Simulation summary

sodium metathioborate (P2_1/c, no. 14) by HSE06@PBE → computed smallest direct gap 3.162 eV